First-principles data

Sr$_3$Ca$_2$Bi$_4$ (P2$_1$/c, monoclinic) was studied in r²SCAN+rVV10 shifted to the HSE06 gap, where its refractive index at 589 nm normal to the bc plane equals 4.05, its n$_c$(589 nm) equals 4.22 and its real part of the refractive index for E ∥ b at 589 nm equals 4.35.